DFT results

Compound & Symmetry & Case & Theory & Remark & Result \\
\hline
Hf3ZrO8 & I-42m & - & DFT-PBEsol & - & ρ 9.543 g/cc; avg. NN distance rNN 2.069 Å; average distance from Zr to its 4 nearest neighbors 2.070 Å \\
Cd3Hg2Se2Te3 & R3m & - & PET-OMat-S (machine-learned potential) & - & C44 12.15 GPa; Hill-averaged Poisson ratio 0.333 \\
(001) anatase HfO2 surface & - & 5.3 Å slab & DFT-PBE & - & avg. NN distance rNN 2.072 Å; distance between the top and bottom atomic planes of the slab 3.675 Å; minimum interatomic distance 2.062 Å \\
Rb3As5O9 & P31m & neutral point defect V_Rb, 34-atom simulation cell & DFT-PBE & - & net magnetic moment of the simulation cell (spin only) 1.001 Bohr magnetons; highest spin magnetic moment among all atomic sites 0.089 Bohr magnetons \\
Pt & - & neutral point defect V_Pt, 27-atom simulation cell & DFT-r2SCAN & - & electronic DOS in a window of about ±0.4 eV centered on the Fermi energy 1.392 states/eV per atom \\
(11-20) Si2CGe surface & P3m1 & 3.5 Å slab & DFT-PBEsol & - & IP 4.74 eV \\
(10-10) PdNi surface & R-3m & 5.3 Å slab & DFT (LDA) & - & avg. NN distance rNN 2.451 Å; distance between the top and bottom atomic planes of the slab 4.562 Å; minimum interatomic distance 2.362 Å \\
(001) Fe surface & Im-3m & 13.8 Å slab & DFT (LDA) & - & electronic DOS in a window of about ±0.2 eV centered on the Fermi energy 1.299 states/eV per atom; highest spin magnetic moment among all atomic sites 2.495 Bohr magnetons \\
(110) InSn surface & P4/mmm & 9.4 Å slab & DFT-PBE & - & work function φ 4.06 eV \\
Al5PAs4 & I-4m2 & - & DFT-PBEsol & - & polycrystalline transverse sound velocity 3.433 km/s; elastic Debye temperature θD 403.5 K \\
(100) HfNF surface & Pmn2_1 & 6.6 Å slab & DFT-PBE & - & theoretical band gap Eg 2.16 eV \\
(110) NiCuZn2 surface & P4/mmm & 7.7 Å slab & DFT-PBEsol & doubtful: it includes the strain energy of another functional's geometry & specific surface energy 1.65 J m-2 \\